First-principles data

Compound	Space group	Theory	Volume [Å³ per atom]
Y7Zr8IrN16	P-1	r2SCAN meta-GGA	13
tetragonal Be2 In1 Zr2	P4/mbm, no. 127	r2SCAN meta-GGA	17